Simulation summary

When a Si atom (bonded to 4 I) of intact adsorbed SiI4 on clean Si(100)-p(2×2) surface with asymmetric dimers (0.85 nm⁻² coverage) is calculated with r2SCAN+rVV10 (remark: at best metastable, as a reacted form is lower), the minimum Si–I bond length is 2.44 Å, the d_max(Si–I) is 2.55 Å and the vertical position with respect to the top non-H surface atom prior to adsorption is 3.1 Å.